Sr6IrSb2 [P-62m] by r²SCAN+rVV10 -> number of electrons in occupied 5d states per Ir atom 8.8, iridium 5d band centre (filled states only, Fermi level at zero) -1.85 eV, number of electrons in occupied 5s states per Sb atom 1.8, antimony 5s band centre (filled states only, Fermi level at zero) -9.39 eV, number of electrons in occupied 5p states per Sb atom 4.9, antimony 5p band centre (filled states only, Fermi level at zero) -2.56 eV
SrZn [Cmcm] by DFT (r2SCAN) -> number of electrons in occupied 3d states per Zn atom 10, zinc 3d band centre (filled states only, Fermi level at zero) -7.34 eV
Bi3Te [Pmm2] by r²SCAN+rVV10 -> number of electrons in occupied 5p states per Te atom 4.2, tellurium 5p band centre (filled states only, Fermi level at zero) -3.31 eV
Hf2VPd4As4 [Pm] by DFT (r2SCAN) -> number of electrons in occupied 5d states per Hf atom 3.0, hafnium 5d band centre (filled states only, Fermi level at zero) -3.14 eV, number of electrons in occupied 3d states per V atom 3.9, vanadium 3d band centre (filled states only, Fermi level at zero) -1.78 eV, number of electrons in occupied 4d states per Pd atom 9.2, palladium 4d band centre (filled states only, Fermi level at zero) -3.71 eV
BaCaAuSb [F-43m] by r²SCAN+rVV10 -> number of electrons in occupied 5p states per Sb atom 4.8, DOS-weighted average of E − E_VBM over occupied Sb 5p states -1.59 eV
Tl3OAt [P63/mmc] by r²SCAN+rVV10 -> number of electrons in occupied 6s states per Tl atom 1.7, DOS-weighted average of E − E_VBM over occupied Tl 6s states -4.30 eV, number of electrons in occupied 6p states per Tl atom 0.9, DOS-weighted average of E − E_VBM over occupied Tl 6p states -3.01 eV, number of electrons in occupied 2p states per O atom 4.9, DOS-weighted average of E − E_VBM over occupied O 2p states -2.14 eV
TlBiP2S6 [P21] by DFT (r2SCAN) -> number of electrons in occupied 6s states per Tl atom 2.0, DOS-weighted average of E − E_VBM over occupied Tl 6s states -3.59 eV, number of electrons in occupied 6p states per Tl atom 0.8, number of electrons in occupied 6s states per Bi atom 2.0, DOS-weighted average of E − E_VBM over occupied Bi 6s states -10.15 eV, number of electrons in occupied 6p states per Bi atom 2.1
Fr2TlVF6 [R-3m] by r²SCAN+U -> number of electrons in occupied 2p states per F atom 5.7, DOS-weighted average of E − E_VBM over occupied F 2p states -4.44 eV
Y2ZrGaN [P4/mmm] by DFT (r2SCAN) -> number of electrons in occupied 4d states per Y atom 1.9, yttrium 4d band centre (filled states only, Fermi level at zero) -2.37 eV, number of electrons in occupied 4d states per Zr atom 2.8, zirconium 4d band centre (filled states only, Fermi level at zero) -2.06 eV, number of electrons in occupied 4s states per Ga atom 1.2, gallium 4s band centre (filled states only, Fermi level at zero) -6.50 eV
SrCa8As6 [R-3] by r²SCAN+rVV10 -> number of electrons in occupied 4s states per As atom 1.8, DOS-weighted average of E − E_VBM over occupied As 4s states -9.28 eV, number of electrons in occupied 4p states per As atom 5.0, DOS-weighted average of E − E_VBM over occupied As 4p states -1.17 eV
Ni12InSn3 [P4/mmm] by DFT (r2SCAN) -> number of electrons in occupied 3d states per Ni atom 8.9, nickel 3d band centre (filled states only, Fermi level at zero) -1.75 eV, number of electrons in occupied 5s states per In atom 1.3, indium 5s band centre (filled states only, Fermi level at zero) -6.59 eV, number of electrons in occupied 5p states per In atom 2.5, indium 5p band centre (filled states only, Fermi level at zero) -4.04 eV
BaAgAl2Sn [I4mm] by DFT (r2SCAN) -> number of electrons in occupied 5s states per Sn atom 1.4, tin 5s band centre (filled states only, Fermi level at zero) -7.46 eV, number of electrons in occupied 5p states per Sn atom 3.2, tin 5p band centre (filled states only, Fermi level at zero) -2.64 eV